First-principles data

substitutional Zn on an Al site near the amorphous Al2O3/amorphous InGaZnO4 interface, 1.3 Å into the amorphous Al2O3 from interface 2, at a site bonded to 4 O
functional: HSE
remark: one site in one model; shallow levels aren't counted
stable charge with the Fermi level at the VBM of amorphous InGaZnO4: 0.00 e
stable charge with the Fermi level at the CBM of amorphous InGaZnO4: -1 e

N_O + F near the interface of amorphous SiO2 on amorphous InGaZnO4, 3.0 Å into the amorphous InGaZnO4 from interface 1
functional: HISS
remark: one site in one model; shallow levels aren't counted; includes a wider rearrangement of the stack; its depth differs with its charge
stable charge with the Fermi level at the VBM of amorphous InGaZnO4: 6 e
stable charge with the Fermi level at the CBM of amorphous InGaZnO4: -2 e